IrTaO4 (I41md) was studied in r2SCANh, where its calculated energy gap equals 2.2 eV. Within HSE06 hybrid DFT, BeScAlTiO$_6$ (P2$_1$2$_1$2$_1$) is found to have a calculated energy gap of 5.2 eV.